Computed values

r²SCAN predicts that AlGa$_{2}$La$_{2}$ (space group C2/m) has a volume of 25 Å³ per atom.
r²SCAN predicts that Zn$_{3}$Pt$_{2}$Ca (space group Cmcm) has a mean Bader basin volume (Ca) of 14.5 Å³, a mean Bader basin volume (Pt) of 23.9 Å³ and a mean Bader basin volume (Zn) of 15.3 Å³.
r2SCAN+SOC predicts that MgFrBr$_{3}$ (space group P6$_{3}$/mmc) has a valence spin splitting of 0.00 meV, a valence spin splitting coefficient α of 0.00 eV Å, a conduction spin splitting of 0.00 meV and a conduction spin splitting coefficient α of 0.00 eV Å.
HSE06 gives PuPa$_{2}$K$_{2}$Te$_{6}$ (space group C2/m) a calculated band gap of 0.5 eV.
r²SCAN gives Cu$_{2}$Pd$_{3}$Co (space group P4/mmm) a quadrupole coupling size (Cu) of 4.76 MHz and a highest NQR line (Cu) of 2.38 MHz.
r²SCAN gives Fe$_{3}$La$_{2}$Ge$_{5}$ (space group C2/m) a states at the Fermi level per eV per atom of its element (La 5d) of 0.38, a states at the Fermi level per eV per atom of its element (La 4f) of 0.085, a states at the Fermi level per eV per atom of its element (Fe 3d) of 0.81, a states at the Fermi level per eV per atom of its element (Ge 4s) of 0.039 and a states at the Fermi level per eV per atom of its element (Ge 4p) of 0.18.
r²SCAN gives YPd2GeSi (space group P4/nmm) a unscreened plasma energy of free electrons of 5.18 eV, a least unscreened plasma energy over polarisations of 4.19 eV, a lowest plasmon of 15.26 eV, a plasmonic quality −ε1/ε2 at 633 nm of 0.75, a sunlight absorbed by an opaque piece of 37 % and a daylight through a 10 nm film of 41 %.
r²SCAN gives Sr2Mg4InGe3 (space group P-4m2) a formation energy of -0.5 eV per atom.
r²SCAN predicts that Cr2Ni9Ge (space group P4/mmm) has a states at the Fermi level per eV per atom of its element (Cr 3d) of 1.26, a states at the Fermi level per eV per atom of its element (Ni 3d) of 1.01, a states at the Fermi level per eV per atom of its element (Ge 4s) of 0.025 and a states at the Fermi level per eV per atom of its element (Ge 4p) of 0.16.
r2SCAN+U gives V(PO4)(OH) (space group C2/c) a magnetic moment of 0.1 μB per atom.
r²SCAN predicts that Au$_{2}$Ag$_{9}$Ba$_{3}$ (space group Immm) has a formation energy of -0.3 eV per atom.
r²SCAN predicts that Mo$_{4}$W$_{5}$V (space group P4/mmm) has a permittivity at 633 nm (ε1) of 0.13 and a permittivity at 633 nm (ε2) of 26.
r²SCAN gives Ru$_{5}$Ta$_{4}$Zr (space group P4/mmm) a field gradient Vzz (Zr) of -5.28 ×10²¹ V/m², a field gradient's asymmetry (Zr) of 0.00, a quadrupole coupling size (Zr) of 22.5 MHz and a highest NQR line (Zr) of 6.74 MHz.
r2SCAN+rVV10 gives antiperovskite PbNd3N a states at the Fermi level of 0.58 per eV per atom.
r²SCAN gives CuPt$_{3}$Co$_{2}$ (space group P4/mmm) a magnetic moment of 0.9 μB per atom.
r²SCAN predicts that NGO (NdGaO$_{3}$) (space group Pnma) has an electron density of states mass of 0.48 m_e, an effective density of conduction states at 300 K of 8.5e+18 per cm³, a distance to the next conduction band of 0.88 eV, a hole mass of 3.0 m_e, a hole density of states mass of 5.8 m_e and an effective density of valence states at 300 K of 3.5e+20 per cm³.